Simulation summary

| compound | space group | theory | result |
|---|---|---|---|
| HfCr₃Cu₂S₈ | Pmna | r²SCAN | elastic constant (C11) 151 GPa; elastic constant (C12) 61.8 GPa; elastic constant (C13) 70.0 GPa; elastic constant (C22) 147 GPa; elastic constant (C23) 67.3 GPa; elastic constant (C33) 140 GPa |
| ordered MnAs₀.₇₅P₀.₂₅ | Pmm2 | r²SCAN | plasma frequency 4.94 eV; rms Fermi velocity 6.22 ×10⁵ m/s; resistivity times mean free path 13.3 ×10⁻¹⁶ Ω m²; lowest plasma frequency 4.70 eV; highest plasma frequency 5.28 eV; resistivity times mean free path along best axis 11.5 ×10⁻¹⁶ Ω m² |
| Au₄CuMg | C2/m | r²SCAN | states at the Fermi level per eV per atom of its element (Cu 3d) 0.12; states at the Fermi level per eV per atom of its element (Au 5d) 0.069 |
| Pr₅Si₃ | I4/mcm | r²SCAN | shear modulus 32.1 GPa; Young's modulus 81.4 GPa; Poisson ratio 0.27; density 5.98 g/cm³; hydrostatic bulk modulus 56.7 GPa; universal anisotropy index 0.28 |